First-principles data

Task: estimate the HSE06 (partly with r2SCAN force constants) + T-matrix and Boltzmann transport result for K on Si's site in 3C-SiC in F-43m (charge +1, 2 unpaired electrons, no free-carrier scattering, 1e20 defects/cm³) (remark: the same calculation in r2SCAN missed its lab check on dopants that give free carriers; the defect's scattering is probably a little low; leaves out scattering by the defect's spin or reorientation).
Answer: mean phonon-defect scattering rate at 2 THz (force-constant perturbation only) 0.86 ns⁻¹, mean phonon-defect scattering rate at 3 THz (force-constant perturbation only) 6.0 ns⁻¹, mean phonon-defect scattering rate at 4 THz (force-constant perturbation only) 42 ns⁻¹, mean phonon-defect scattering rate at 6 THz (force-constant perturbation only) 230 ns⁻¹, mean phonon-defect scattering rate at 8 THz (force-constant perturbation only) 130 ns⁻¹ and mean phonon-defect scattering rate at 12 THz (force-constant perturbation only) 98 ns⁻¹

Task: estimate the r2SCAN + T-matrix and Boltzmann transport result for H on C's site in C in Fd-3m (charge +1, H relaxed off the site, no free-carrier scattering, 1e20 defects/cm³) (remark: this method missed its lab check on dopants that give free carriers).
Answer: mean phonon-defect scattering rate at 4 THz (force-constant perturbation only) 0.57 ns⁻¹, mean phonon-defect scattering rate at 6 THz (force-constant perturbation only) 3.8 ns⁻¹, mean phonon-defect scattering rate at 8 THz (force-constant perturbation only) 34 ns⁻¹, mean phonon-defect scattering rate at 12 THz (force-constant perturbation only) 99 ns⁻¹, mean phonon-defect scattering rate at 16 THz (force-constant perturbation only) 180 ns⁻¹ and mean phonon-defect scattering rate at 24 THz (force-constant perturbation only) 120 ns⁻¹

Q: What does PBEsol (partly with r2SCAN force constants) + T-matrix and Boltzmann transport give for B-site Ta in zinc-blende BN (defect charge +2, concentration 1e20 cm⁻³, carrier-phonon scattering not included) (remark: the same calculation in r2SCAN missed its lab check on dopants that give free carriers; the defect's scattering is probably a little low; from a small supercell, whose images affect the defect strongly)?
A: The mean phonon-defect scattering rate at 3 THz (force-constant perturbation only) is 1.3 ns⁻¹, the mean phonon-defect scattering rate at 4 THz (force-constant perturbation only) is 4.9 ns⁻¹, the mean phonon-defect scattering rate at 6 THz (force-constant perturbation only) is 43 ns⁻¹, the mean phonon-defect scattering rate at 8 THz (force-constant perturbation only) is 300 ns⁻¹, the mean phonon-defect scattering rate at 12 THz (force-constant perturbation only) is 210 ns⁻¹ and the mean phonon-defect scattering rate at 16 THz (force-constant perturbation only) is 140 ns⁻¹.

Q: What does PBEsol (partly with r2SCAN force constants) + T-matrix and Boltzmann transport give for Ga-site Ge in α-Ga2O3 (defect charge +1, concentration 1e20 cm⁻³, carrier-phonon scattering not included) (remark: the same calculation in r2SCAN missed its lab check on dopants that give free carriers; the defect's scattering is probably a little low)?
A: The mean phonon-defect scattering rate at 1.5 THz (force-constant perturbation only) is 0.066 ns⁻¹, the mean phonon-defect scattering rate at 2 THz (force-constant perturbation only) is 0.32 ns⁻¹, the mean phonon-defect scattering rate at 3 THz (force-constant perturbation only) is 3.9 ns⁻¹, the mean phonon-defect scattering rate at 4 THz (force-constant perturbation only) is 17 ns⁻¹, the mean phonon-defect scattering rate at 6 THz (force-constant perturbation only) is 15 ns⁻¹ and the mean phonon-defect scattering rate at 8 THz (force-constant perturbation only) is 42 ns⁻¹.

Task: estimate the PBEsol (partly with r2SCAN force constants) + T-matrix and Boltzmann transport result for C on Ge's site in zinc-blende GeSi in F-43m (ordered model, neutral, 1e20 defects/cm³) (remark: the same calculation in r2SCAN missed its lab check; the real, disordered material conducts heat much less well).
Answer: mean phonon-defect scattering rate at 0.5 THz (force-constant perturbation only) 0.0016 ns⁻¹, mean phonon-defect scattering rate at 1 THz (force-constant perturbation only) 0.035 ns⁻¹, mean phonon-defect scattering rate at 1.5 THz (force-constant perturbation only) 0.32 ns⁻¹, mean phonon-defect scattering rate at 2 THz (force-constant perturbation only) 2.7 ns⁻¹, mean phonon-defect scattering rate at 3 THz (force-constant perturbation only) 62 ns⁻¹ and mean phonon-defect scattering rate at 4 THz (force-constant perturbation only) 71 ns⁻¹

Task: estimate the HSE06 (partly with r2SCAN force constants) + T-matrix and Boltzmann transport result for H at an interstitial site in zincite (OZn) (defect charge +1, concentration 1e20 cm⁻³, carrier-phonon scattering not included) (remark: the same calculation in r2SCAN missed its lab check on dopants that give free carriers; the defect's scattering is probably a little low; rough, as an atom is too loosely held to be harmonic).
Answer: mean phonon-defect scattering rate at 1.5 THz (force-constant perturbation only) 55 ns⁻¹, mean phonon-defect scattering rate at 2 THz (force-constant perturbation only) 130 ns⁻¹, mean phonon-defect scattering rate at 3 THz (force-constant perturbation only) 59 ns⁻¹ and mean phonon-defect scattering rate at 4 THz (force-constant perturbation only) 56 ns⁻¹

Task: estimate the HSE06 (partly with r2SCAN force constants) + T-matrix and Boltzmann transport result for O-site N in α-Al2O3 in R-3c, #167 (defect charge -1, concentration 1e20 cm⁻³, carrier-phonon scattering not included) (remark: the same calculation in r2SCAN missed its lab check on dopants that give free carriers; the defect's scattering is probably a little low).
Answer: mean phonon-defect scattering rate at 2 THz (force-constant perturbation only) 0.025 ns⁻¹, mean phonon-defect scattering rate at 3 THz (force-constant perturbation only) 0.14 ns⁻¹, mean phonon-defect scattering rate at 4 THz (force-constant perturbation only) 0.58 ns⁻¹, mean phonon-defect scattering rate at 6 THz (force-constant perturbation only) 6.7 ns⁻¹, mean phonon-defect scattering rate at 8 THz (force-constant perturbation only) 29 ns⁻¹ and mean phonon-defect scattering rate at 12 THz (force-constant perturbation only) 74 ns⁻¹

Task: estimate the PBEsol (partly with r2SCAN force constants) + T-matrix and Boltzmann transport result for interstitial Si in diamond-cubic Ge in Fd-3m (charge +2, no free-carrier scattering, 1e20 defects/cm³) (remark: the same calculation in r2SCAN missed its lab check on dopants that give free carriers; from a small supercell, whose images affect the defect strongly; the host's gap nearly or wholly closes in this functional).
Answer: mean phonon-defect scattering rate at 0.5 THz (force-constant perturbation only) 0.013 ns⁻¹, mean phonon-defect scattering rate at 1 THz (force-constant perturbation only) 0.22 ns⁻¹, mean phonon-defect scattering rate at 1.5 THz (force-constant perturbation only) 5.1 ns⁻¹, mean phonon-defect scattering rate at 2 THz (force-constant perturbation only) 28 ns⁻¹, mean phonon-defect scattering rate at 3 THz (force-constant perturbation only) 37 ns⁻¹ and mean phonon-defect scattering rate at 4 THz (force-constant perturbation only) 310 ns⁻¹